Calculations on La2Os2Rh3B4 (Fmmm) with r2SCAN yield a volume of 14.4 Å³ per atom.
With HSE06+D3, we obtain for SrMg2Br6 (C2/m) a computed band gap of 5.39 eV.